First-principles data

1. a-InGaZnO (In:Ga:Zn = 1:2:1), Ga atom (bonded to 4 O; 3.19 Å from the defect) at interstitial H (charge +1; as a hydroxyl; nearest metals Ga at 2.4 Å, Ga at 2.4 Å, Ga at 2.7 Å, Ga at 2.8 Å and Ga at 3.2 Å): HSE06 on r2SCAN geometries (remark: such values missed their lab check; a learned potential made the glass; includes a lasting rearrangement of the glass) quadrupole coupling C_Q of ⁷¹Ga 13.4 MHz
2. surface decomposition of CNH₂* to CNH* + H* on the Al termination of Al₃Ta(110): harmonic transition-state theory on rev-vdW-DF2 (remark: this method missed its lab check on barriers; a lower minimum than the products' lies just after the saddle) log10 of the backward rate constant in s⁻¹ (300 °C, per site at unit coverages) 5.6
3. nitrogen incorporated in place of oxygen in an amorphous In-Ga-O network (In-to-Ga ratio of 1 to 1), at an O site originally bonded to Ga at 1.89 Å, Ga at 1.92 Å, In at 2.16 Å, Ga at 2.20 Å, Fermi level at the conduction band minimum, against ½N2 and ½O2: DD-PBE0 (remark: a learned potential made the glass; not checked against measurements, and a related check on crystals missed; one site in one model; includes a lasting rearrangement of the glass) formation energy (charge +1) 6.16 eV
4. a-InGaZnO (In:Ga:Zn = 2:1:3), O atom (bonded to 2 In and 2 Zn; 3.06 Å from the defect) at an O vacancy holding one H (charge -1; as H on metal; the missing O was bonded to 1 In, 2 Ga and 1 Zn; nearest metals Ga at 1.3 Å, In at 1.7 Å, Zn at 2.7 Å, Ga at 3.1 Å and Zn at 3.3 Å): DFT-r2SCAN (remark: such values missed their lab check; a learned potential made the glass; metals trap two of the electrons, and in HSE06 such forms are almost never as stable as charge +1; the sign means little, as η is near 1) quadrupole coupling C_Q of ¹⁷O -1.99 MHz, field-gradient asymmetry η 0.93
5. clean (001)-oriented monoclinic HfO₂ surface, surface O atom (bonded to H and 2 Hf; donating an H bond to S; 0.1 Å above the adsorbate-free surface's top heavy atom) beside reacted H2S (split into SH (on Hf) and H (on O)), coverage 0.95 per nm²: r2SCAN ΔSCF on r2SCAN+rVV10 geometries (remark: its lab check passed, but had no case like this; the surface is metastable, as it has a lower form; other products may be lower) core-level O 1s binding energy (from the vacuum level of the adsorbate-free surface, calibrated to one measured line) 537.40 eV, core-level O 1s binding-energy shift (relative to the substrate's own line) 1.36 eV, initial-state part of the O 1s shift (relative to the substrate's own line) 0.42 eV, final-state (screening) part of the O 1s shift (relative to the substrate's own line) 0.94 eV
6. monoclinic ZrO₂(-111), hydroxylated (4.5 bridging OH per nm²), HfCl4 adsorbed on a full inhibitor layer of butanal (bound by butanal + H* → C4H9O*; 3.0 per nm²), less one molecule per cell,, 1.33 nm² cell, gas at 10 Pa: transition-state theory on optB88-vdW//r2SCAN+rVV10 (remark: not checked against measurements; with estimated vibrations) log10 of the equilibrium fractional coverage by the intact molecule, ignoring reactions (250 °C) 0.0
7. reaction Rh(EtCp)(chd)(g) + 26 HCOOH(g) → Rh(s) + 39 CO(g) + 43/2 H2(g) + 13 H2O(g), chd: 1,3-cyclohexadiene: optB88-vdW//rev-vdW-DF2 (remark: this method missed its lab check, putting depositions too far uphill) electronic reaction energy 39.37 eV, reaction free energy with each gas at 1 bar (200 °C) 1.20 eV, reaction free energy with each gas at 1 bar (300 °C) -5.38 eV, reaction free energy with each gas at 1 bar (400 °C) -11.97 eV
8. Co-substituted polar orthorhombic Hf₀.₅Zr₀.₅O₂ with Co on 9.38% of cation sites and 4.69% of the O sites vacant to compensate it, stress-free, one quasi-random Zr15Hf14Co3O61 cell: DFT-HSE06 mean static permittivity (at fixed strain) 24.2, static permittivity along the long axis a (at fixed strain) 19.8, static permittivity along b (at fixed strain) 24.3, static permittivity along the polar axis c (at fixed strain) 28.6
9. gas-phase dissociative ionization e⁻ + Zn(EtCp) → Zn + EtCp⁺ + 2 e⁻: PBE0-D3(BJ)//ωB97X-D3(BJ) (remark: not checked against measurements; a ground state's spin is unsure) thermochemical threshold energy at 0 K 8.42 eV
10. gas-phase reaction BiH2(NMe2) → BiH + HNMe2: r2SCAN-D4//PBE0-D3(BJ) (remark: not checked against measurements; the products need a change of spin) activation enthalpy at 298 K (one step) 123.7 kJ/mol
11. N/Ti-terminated TiN(100) with adsorbed Ti(NH₃)Cl₃: rev-vdW-DF2 shortest bond from adsorbate Ti to surface N 1.94 Å, shortest bond from adsorbate Ti to surface Ti 2.98 Å, shortest bond from adsorbate Cl to surface Ti 2.52 Å, longest Ti-Cl bond length within the adsorbate 2.38 Å, Ti-N bond length within the adsorbate 2.33 Å, longest N-H bond length within the adsorbate 1.04 Å
12. amorphous In-Ga-Zn oxide (In:Ga:Zn = 4:1:1), Ga atom (bonded to 4 O; 3.82 Å from the defect) at an O vacancy (charge +2; the missing O was bonded to 3 In and 1 Ga; nearest metals In at 2.2 Å, In at 2.3 Å, In at 2.4 Å, Ga at 2.4 Å and In at 3.1 Å): HSE06 on r2SCAN geometries (remark: such values missed their lab check; a learned potential made the glass; the sign means little, as η is near 1) quadrupole coupling C_Q of ⁷¹Ga -22.6 MHz
13. non-crystalline InGaZnO₄, In atom (with a share of the trapped electrons; neighbours O at 2.06, 2.33, 2.33 and 2.45 Å; nearest metal Zn at 2.68 Å; 4.58 Å from the defect) at interstitial H (charge -1; as a hydroxyl; nearest metals Zn at 2.1 Å, Ga at 2.4 Å, In at 2.5 Å, Zn at 2.6 Å and Zn at 2.7 Å): r2SCAN ΔSCF (remark: not checked against measurements; a learned potential made the glass; metals trap two of the electrons, and in HSE06 such forms are almost never as stable as charge +1; includes a lasting rearrangement of the glass; without the cell's charged background, about 0.2 eV higher per unit of positive charge) core-level In 3d binding-energy shift (relative to its element's mean in the defect-free film) -0.45 eV
14. alpha-quartz SiO₂, F–H defect pair (F_O–Hᵢ), charge +1, spin 1/2, about C1 symmetry, nucleus: O with 2 Si at 1.61 to 1.62 Å, 2.27 Å from the atom with the most spin: r2SCAN on HSE06 geometries (remark: this charge is never the stable one) quadrupole coupling eQVzz/h of ¹⁷O -5.12 MHz, net spin on the atom (in its Voronoi cell) 0.032 electrons
15. amorphous TiO2 with 4.1 OH per nm², bis(cyclopentadienyl)ruthenium adsorbed, 1.46 nm² cell: r2SCAN+rVV10 (remark: one patch of a glass that a learned potential made) change in the cell's dipole moment on adsorption (positive if its positive end points outward) 0.29 e Å, zero-point correction to the adsorption energy 0.04 eV, harmonic entropy of adsorption (250 °C, 1 bar) -161 J/(mol K)
16. Li + Se system (two neutral atoms in free space), lowest electronic state found, classical scattering by the repulsive part of the potential, Li striking Se at rest, by laboratory energy: scalar-relativistic r2SCAN (remark: not checked against measurements) nuclear stopping cross section (at 109 eV) 28.4 eV Å², nuclear stopping cross section (at 326 eV) 43.7 eV Å², nuclear stopping cross section (at 1088 eV) 58.1 eV Å², nuclear stopping cross section (at 3264 eV) 64.9 eV Å²
17. gaseous NBr2, name: nitrogen dibromide: B2GP-PLYP-D3(BJ)//ωB97X-D3(BJ) (remark: not checked against measurements) vertical ionization energy 9.58 eV, adiabatic ionization energy 9.47 eV, vertical electron affinity 1.82 eV, adiabatic electron affinity (the anion is in loosely held pieces) 2.30 eV, anion vertical detachment energy (the anion is in loosely held pieces) 3.84 eV
18. Rh₄Pb₅ [Fmmm, no. 69], r2SCAN structure, axes a < b < c: DFT-HSE06 product ρλ of resistivity and mean free path (constant mean free path, along a) 34.7 ×10⁻¹⁶ Ω m², product ρλ of resistivity and mean free path (constant mean free path, along b) 33.9 ×10⁻¹⁶ Ω m², product ρλ of resistivity and mean free path (constant mean free path, along c) 19.4 ×10⁻¹⁶ Ω m², product ρλ of resistivity and mean free path (constant mean free path, from the conductivity's mean over directions) 27.3 ×10⁻¹⁶ Ω m²
19. formation of AlH* and N(CH₃)₃* from AlH(N(CH₃)₃)* on the RuAl(100) surface terminated by Al atoms: rev-vdW-DF2 (remark: this method missed its lab check; no saddle was found on the path) energy of the proposed path's top above the adsorbed reactant 0.24 eV
20. nitrogen incorporated in place of oxygen in an amorphous Ga-Zn-O network (Ga-to-Zn ratio of 2 to 1), at an O site originally bonded to Ga at 1.82 Å, Ga at 1.84 Å, Zn at 1.95 Å: HSE06 (relaxed in HSE06) (remark: a learned potential made the glass; not checked against measurements, and a related check on crystals missed; the RPA puts such levels lower in energy; one site in one model) transition level below conduction band (+1/-1) 1.30 eV
21. O vacancy near the amorphous HfO₂/amorphous InGaZnO₄ interface, 0.1 Å into the amorphous InGaZnO4 from interface 2, at a site bonded to 2 Hf + 1 In + 1 Zn: DFT-r2SCAN (remark: one site in one model; shallow levels aren't counted; a nearby site is lower; a lower state of another sort isn't counted; a lower structure may be missing) stable charge across the gap of amorphous InGaZnO4 2 e
22. gaseous TiClBr, name: bromochlorotitanium: ωB97M-V//ωB97X-D3(BJ) change in the cation's energy on relaxing from the neutral's geometry -0.33 eV
23. Te + Cs system (two neutral atoms in free space), lowest electronic state found, spin-unrestricted: scalar-relativistic ωB97M-V (remark: unlike r2SCAN's) net number of unpaired spins (0.6 Å apart) 3
24. 2×1-reconstructed Si(001) with rebonded SB steps, otherwise Cl-terminated, reaction CH3* + H* → CH4(g) (recombinative desorption) at two neighbouring rebonded atoms at a step's foot (Si-CH3 and Ge-H), 4.73 nm² cell: HSE06-D3(BJ)//r2SCAN+rVV10 with a CCSD(T) cluster correction (remark: r2SCAN+rVV10 missed its lab check on barriers) activation barrier 2.95 eV, reverse barrier (from the adsorbed products) 1.14 eV